Computed values

## Nb2PbSrO6 (space group Fm-3m)
r²SCAN results
remark: doubtful: the cell and its end members may not have kept one structure
enthalpy of mixing ΔH_mix from the Pm-3m end members PbNbO3 and SrNbO3: 0.291 meV atom⁻¹